First-principles data

r2SCAN predicts that MgCd2Zn5Se8 (P3m1) has a m<sub>e</sub>* of 0.13 mₑ.
r2SCAN gives Zn2Sn2SbP3 (C2) a reciprocal of the direction-averaged inverse hole effective mass of 0.134 mₑ, a highest Γ-point phonon frequency of the simulation cell of 333.7 cm^-1 and an enthalpy of mixing ΔH<sub>mix</sub> from the I-42d end members ZnSnP<sub>2</sub> and ZnSnSb<sub>2</sub> of 33.70 meV/atom.